HSEsol run on Ni3In [P63/mmc], Pb substituting for In, 1 in 6 finished: density of states N(E) averaged over approximately E_F ± 0.4 eV = 0.353 states/eV per atom, spin polarization around the Fermi energy = -25.39 %, largest atomic spin magnetic moment = 0.628 μ_B
DFT (LDA) run on U2AsN2 [P-3m1], (11-20) surface, 7.6 Å film finished: work function Φ = 3.27 eV
HSEsol run on Y2H2ClI3 [P3m1], neutral H vacancy (site 1 of 2), 32-atom cell finished: calculated largest eigenvalue gap in the neighborhood of the Fermi level = 1.953 eV, calculated E_LUMO − E_HOMO = 1.095 eV, net spin magnetisation per cell = 1 μ_B, largest atomic spin magnetic moment = 0.080 μ_B
DFT-HSE06 run on (100) Sc2Ru3Al surface [Cmmm], thickness t = 10.8 Å (remark: doubtful: it includes the strain energy of another functional's geometry) finished: surface energy γ = 2.15 J/m^2
DFT-HSE06 run on SrRhCoSi2 [I-4m2], Ge substituting for Si, 1 in 10 finished: density of states N(E) averaged over approximately E_F ± 0.4 eV = 0.236 states/eV per atom
DFT (LDA) run on (001) NiCu surface [C2/m], thickness t = 3.8 Å finished: density of states N(E) averaged over approximately E_F ± 0.2 eV = 1.869 states/eV per atom, spin polarization around the Fermi energy = -46.02 %, largest atomic spin magnetic moment = 0.223 μ_B
optB88-vdW run on (11-20) CoNi2InSb surface [P-6m2], thickness t = 8.2 Å finished: magnetic moment per atom = 0.19 μ_B/atom
DFT-PBEsol run on AuSn [P4/mmm] finished: density of states N(E) averaged over approximately E_F ± 0.2 eV = 0.430 states/eV per atom, avg. Fermi velocity v_F = 12.03 10⁵ m/s
SevenNet-l3i5 (machine-learned potential) run on HfZrAsP [P-6m2], Hf_Zr^{×}, 32-atom supercell, elemental reference states finished: defect formation energy = 0.21 eV
DFT-r2SCAN run on PdIn [C2/m], v_In^{×} (next to 6 Pd), 30-atom supercell finished: density of states N(E) averaged over approximately E_F ± 0.4 eV = 0.378 states/eV per atom
DFT-r2SCAN run on (11-20) InBSb2 surface [P3m1], thickness t = 6.1 Å finished: surface energy γ = 0.10 J/m^2
r2SCAN+rVV10 run on Mn3FeC4 [Pmm2] finished: magnetic moment per atom = 1.07 μ_B/atom
DFT-HSE06 run on BaYBSe4 [P21/m], Sr_Ba, 1 in every 8 substituted finished: calculated largest eigenvalue gap in the neighborhood of the Fermi level = 2.240 eV, calculated E_LUMO − E_HOMO = 2.240 eV
rSCAN run on CaMoO4 [P4/nbm] (remark: doubtful) finished: reciprocal of the direction-averaged inverse hole effective mass = 1.947 m_0
DFT-PBEsol run on ScAgCuIn [F-43m], Co substituting for Cu, 1 in 8 (remark: doubtful) finished: net spin magnetisation per cell = 0.761 μ_B
M05 run on La2MoO6 [I41/acd], Pt_Mo, 1 in every 4 substituted finished: calculated E_LUMO − E_HOMO = 2.299 eV, net spin magnetisation per cell = 2 μ_B, largest atomic spin magnetic moment = 0.672 μ_B
PET-OMat-S+D3(BJ) (machine-learned potential) run on InGaSeTe [R3m], v_Ga^{×} (next to 1 In and 3 Se), 32-atom supercell, elemental reference states finished: defect formation energy = 1.84 eV
DFT-HSE06 run on BeAg2SnTe4 [I-42m], Hg_Ag, 1 in every 8 substituted (remark: doubtful: it includes the strain energy of another functional's geometry) finished: energy of substitution = 0.29 eV
DFT-HSE06 run on Cd3Zn2S2Se3 [R3m], (11-20) surface, 8.2 Å film finished: average nearest-neighbor distance ⟨d_NN⟩ = 2.440 Å, height difference between the highest and lowest nuclei in the film = 7.052 Å, shortest interatomic contact = 2.273 Å
DFT-HSE06 run on Ta4NbMo2C7 [Cm], Mn substituting for Mo (site 1 of 2), 1 in 6 finished: density of states N(E) averaged over approximately E_F ± 0.4 eV = 0.281 states/eV per atom, spin polarization around the Fermi energy = 0.65 %, net spin magnetisation per cell = 4.416 μ_B, largest atomic spin magnetic moment = 3.841 μ_B
HSE06+SOC run on Li4CaSb2 [R-3m], Mn_Li (11-fold site), 1 in every 28 substituted finished: largest atomic spin magnetic moment = 4.304 μ_B, maximum on-site orbital magnetic moment (absolute value) = 0.021 μ_B
DFT (LDA) run on Hf4SnSe9Te [Cm], two-dimensional crystal, 1 layer thick (remark: doubtful) finished: work function Φ = 5.55 eV
r2SCAN+rVV10 run on ZrTi2NbN4 [P4mm], Sn_Ti (site 1 of 2), 1 in every 8 substituted finished: energy of substitution = 6.45 eV
HSE12s run on Ta5Co [C2/m] finished: calculated VBM–CBM gap = 0.00 eV
r2SCAN+rVV10 run on W2Co2NiRh [C2] finished: calculated VBM–CBM gap = 0.00 eV
PET-OMAD-S (machine-learned potential) run on Zr2AlSi2 [C2/c], (010) surface, 5.2 Å film finished: surface energy γ = 1.76 J/m^2
optB88-vdW run on MgLaSn [P4/nmm], Mg_Sn^{×}, 24-atom supercell, elemental reference states (remark: doubtful: it includes the strain energy of another functional's geometry) finished: defect formation energy = 1.91 eV
PBEsol+DMFT run on beta1-Cu3Al, Mo_Al, 1 in every 8 substituted finished: largest screened d-shell local moment in the paramagnetic phase = 1.166 μ_B, largest instantaneous d-shell moment m_inst = 2.118 μ_B
HISS run on Mn3Fe3Ni4 [P4/mmm] finished: calculated VBM–CBM gap = 0.00 eV
DFT-PBEsol run on (11-20) PtAuAg2 surface [P-6m2], thickness t = 5.6 Å finished: work function Φ = 4.71 eV
DFT-HSE06 run on (11-20) SrNiAl2 surface [R-3m], thickness t = 12.5 Å (remark: doubtful: it includes the strain energy of another functional's geometry) finished: surface energy γ = 1.08 J/m^2
PET-OMat-S (machine-learned potential) run on USbTe [P4/nmm], Re substituting for U, 1 in 8 finished: energy of substitution = 3.92 eV